When a neutral O vacancy (site 2 of 2) in AgSbO3 (space group C2/m) (30-atom cell, from the pure elements) is calculated with r²SCAN, the formation energy is 3.35 eV.
When an Ir dopant on an Al site (next to 1 N) in rhombohedral Al₆C₃N₂ (space group R3̄m) (1-in-24 replacement) is calculated with GGA-PBEsol, the theoretical gap between filled and empty levels is 0.000 eV.